DFT results

According to WC, a freestanding sheet of Ge1 O1 has a CBM depth below vacuum of 3.5 eV.

At the DFT (PBE) level, a sheet of MgBi2Se4 shows a CBM depth below vacuum of 3.9 eV.

At the HSE06 hybrid DFT level, a sheet of WSSe (remark: doubtful) shows a CBM depth below vacuum of 4.0 eV.

According to HSEsol, a freestanding sheet of Mo1 Se4 W1 (remark: doubtful: the step to a band edge, which was taken from another method's bands, may not hold here) has a CBM depth below vacuum of 5.1 eV.

At the DFT (PBEsol) level, a freestanding sheet of Se1 Sn1 (on the lattice of GeSe) shows a CBM depth below vacuum of 3.2 eV.

According to DFT (PBE), a freestanding sheet of Sb4 Se3 Te3 (+1.5% uniaxial strain along a shortest lattice vector) has a CBM depth below vacuum of 4.7 eV.

At the PBE0@PBE level, a sheet of GaSe (+1.5% biaxial strain in its plane) shows a CBM depth below vacuum of 3.4 eV.

According to DFT (PBEsol), a freestanding sheet of O8 Sn3 V2 (+2.4% biaxial strain in its plane) has a CBM depth below vacuum of 3.5 eV.

At the r2SCAN meta-GGA level, a freestanding sheet of Sb2 Se1 Te2 (remark: doubtful) shows a CBM depth below vacuum of 4.6 eV.

At the HSE06 hybrid DFT level, a freestanding sheet of Ag1 Cr1 P2 Se6 (+2.4% uniaxial strain in its plane, at right angles to a shortest lattice vector) shows a CBM depth below vacuum of 4.3 eV.

According to DFT (PBE), a freestanding sheet of Bi2 Se1 Te2 has a CBM depth below vacuum of 4.6 eV.

At the DFT-LDA level, a sheet of WS2 (+1.5% biaxial strain in its plane) shows a CBM depth below vacuum of 4.2 eV.

At the DFT (PBEsol) level, a freestanding sheet of F1 N1 Pb1 Sn1 (remark: doubtful) shows a CBM depth below vacuum of 5.0 eV.

According to DFT (PBE), a freestanding sheet of Cr1 Ge1 Te3 has a CBM depth below vacuum of 4.6 eV.

At the r2SCAN meta-GGA level, a sheet of SbI3 (-1.6% biaxial strain in its plane) shows a CBM depth below vacuum of 3.8 eV.

At the DFT (PBE) level, a freestanding sheet of Cd1 P2 S6 Zn1 (-1% biaxial strain in its plane) shows a CBM depth below vacuum of 4.0 eV.